DFT results

- KLiNb2S6 in R3: GGA-PBEsol (remark: doubtful) ε_∞ (isotropic average) 8.155, static refractive index n(0) averaged over directions 2.856
- SrAg4Sn in F-43m: GGA-PBEsol heat of formation -0.3 eV per atom
- Co3Cu7 in Cm: GGA-PBEsol calculated energy band gap 0.0 eV
- La3IrNi2Pb3 in P-62m: r²SCAN N(E) within ~0.2 eV of E_F 0.451 states/eV per atom
- C3H7NO2Te in P212121: r2SCAN+D3(BJ) (remark: doubtful) electron effective mass m* 3.51 m_e
- Sn6Ge5C in P3m1: GGA-PBEsol N(E) within ~0.4 eV of E_F 0.239 states/eV per atom
- ScTiRu6B in P42/mmc: SevenNet-0 (machine-learned potential) B_0 225 GPa
- ZrMo4Se10 in P-3m1: rVV10 frequency of the lowest Γ-point optical mode (negative values denote imaginary frequencies) 16.62 cm^-1
- Ba2CuP2 in Cmc21: WC (remark: doubtful: it includes the strain energy of another functional's geometry) heat of formation -0.8 eV per atom
- B19 TiPd in Pmma: OFR2 N(E) within ~0.4 eV of E_F 1.118 states/eV per atom
- Sc4SnAsTe2 in P2/m: r²SCAN N(E) within ~0.2 eV of E_F 0.352 states/eV per atom, polycrystalline shear modulus in the Voigt-Reuss-Hill approximation 43.87 GPa, Young's modulus (Voigt–Reuss–Hill average) 108.9 GPa, Hill-averaged Poisson ratio 0.241, polycrystalline longitudinal elastic wave velocity v_l 4.896 km/s, v_t (polycrystal) 2.861 km/s
- HgRu2P in Cmcm: OFR2 (remark: doubtful: it includes the strain energy of another functional's geometry) heat of formation -0.1 eV per atom
- Rb2PbCl4 in C2/m: r²SCAN calculated minimum direct band gap 3.892 eV
- Pb5Si4C3 in Pm, under 1 GPa: HSE calculated energy band gap 0.0 eV
- Ta5AgIn4 in P4/mmm: LAK N(E) within ~0.2 eV of E_F 0.513 states/eV per atom
- BaPbAsCl in Pmm2: rVV10 frequency of the lowest Γ-point optical mode (negative values denote imaginary frequencies) 18.66 cm^-1